DFT results

When the reaction Mo(PhEt)2 → MoC8H10* + C8H10* (Mo(PhEt)2 = bis(ethylbenzene)molybdenum) on pristine Cu(111) (1.48 nm² surface unit cell) is calculated with r2SCAN+rVV10 (remark: the saddle may be that of another motion), the dTS(Mo–C) of the bond cleaved in the reaction is 3.05 Å and the TS imaginary frequency (lower bound) is 94 cm⁻¹.

When the reaction Mo(CO)6 → Mo(CO)5* + CO on θ-TaN(0001) with a complete NH layer occupying the sites of the next N layer (0.89 nm² surface unit cell) is calculated with r2SCAN+rVV10 (remark: a structure isn't fully relaxed), the dTS(Mo–C) of the bond cleaved in the reaction is 3.38 Å, the TS imaginary frequency (lower bound) is 61 cm⁻¹ and the ΔZPE‡ relative to the separated reactants is -0.06 eV.